Calculated properties

Ir substituting for Hf in monoclinic hafnium(IV) oxide [P21/c, No. 14] (total magnetic moment 3 μB for q = +2 and 2 μB for q = +1, metastable configuration at q = +1) was studied in HISS (remark: the spin is unsure; the carrier changes its orbital on the way; the host also self-traps holes; such barriers missed their lab check, and real ones can be far lower), where its classical capture barrier from the configuration-coordinate curves (hole capture at charge +1) equals 0.02 eV and its Marcus capture barrier (hole capture at charge +1) equals 0.01 eV.